Simulation summary

## ZrO2 (P42/nmc), Ba on Zr's site
DD-RSH-CAM results
distance from the Ba atom to its nearest neighbour, O (charge 0): 2.46 Å
displacement of the Ba atom from the lattice site (charge 0): 0.22 Å
distance from the Ba atom to its nearest neighbour, O (charge -2): 2.46 Å
displacement of the Ba atom from the lattice site (charge -2): 0.01 Å

## magnesium oxide (Fm-3m), Ba substitutional on Mg
r²SCAN results
distance from the Ba atom to its nearest neighbour, O (charge +1): 2.27 Å
displacement of the Ba atom from the lattice site (charge +1): 0.00 Å
distance from the Ba atom to its nearest neighbour, O (charge 0): 2.37 Å
displacement of the Ba atom from the lattice site (charge 0): 0.00 Å

## rutile tin dioxide, Ba substitutional on Sn
DD-RSH-CAM results
distance from the Ba atom to its nearest neighbour, O (charge -2): 2.38 Å
displacement of the Ba atom from the lattice site (charge -2): 0.27 Å

## Si2ON2 (Cmc21), Ba on Si's site
r²SCAN results
remark: this charge state isn't settled
distance from the Ba atom to its nearest neighbour, O (charge +3): 2.34 Å
displacement of the Ba atom from the lattice site (charge +3): 2.34 Å
distance from the Ba atom to its nearest neighbour, O (charge +2): 2.33 Å
displacement of the Ba atom from the lattice site (charge +2): 2.21 Å
distance from the Ba atom to its nearest neighbour, O (charge +1): 2.32 Å
displacement of the Ba atom from the lattice site (charge +1): 2.41 Å

## indium gallium zinc oxide (R3m), Ba substitutional on In
DD-RSH-CAM results
distance from the Ba atom to its nearest neighbour, O (charge +1): 2.39 Å
displacement of the Ba atom from the lattice site (charge +1): 0.76 Å
distance from the Ba atom to its nearest neighbour, O (charge 0): 2.46 Å
displacement of the Ba atom from the lattice site (charge 0): 0.33 Å
distance from the Ba atom to its nearest neighbour, O (charge -1): 2.47 Å
displacement of the Ba atom from the lattice site (charge -1): 0.33 Å